Simulation summary

formula	space group	system	functional	remark	result
diamond (C)	-	interstitial C neighboring interstitial C, charge-state-specific ground-state geometry	HSE	-	relaxation volume (charge -1, Fermi level at the valence band top) 20.7 Å³; relaxation volume (charge -1, Fermi level at the conduction band bottom) 19.8 Å³; slope of the formation energy with tensile biaxial strain in the (001) plane (charge -1, Fermi level at the valence band top, minimum over orientations) -1314 meV/%; slope of the formation energy with tensile biaxial strain in the (001) plane (charge -1, Fermi level at the valence band top, maximum over orientations) -752 meV/%; slope of the formation energy with tensile strain under uniaxial stress along [110] (charge -1, Fermi level at the valence band top, minimum over orientations) -779 meV/%; slope of the formation energy with tensile strain under uniaxial stress along [110] (charge -1, Fermi level at the valence band top, maximum over orientations) -244 meV/%
monoclinic ZrO2	P2_1/c	Hf at an interstitial site, at the lowest point of the migration energy curve	r²SCAN	a rival form or path lies close; not checked against measurements	lowest principal value of the elastic dipole (positive if it expands the crystal) (charge +4, Fermi level at the valence band top) 13.0 eV; middle principal value of the elastic dipole (positive if it expands the crystal) (charge +4, Fermi level at the valence band top) 27.4 eV; highest principal value of the elastic dipole (positive if it expands the crystal) (charge +4, Fermi level at the valence band top) 31.5 eV